[PBE, from the optical spectrum] BaPt2 in Fd-3m, wavelength: 633, thickness: 10: intraband plasma frequency = 3.45 eV
[r2SCAN, from the optical spectrum] Ru2LiAs in Fm-3m: intraband plasma frequency = 7.52 eV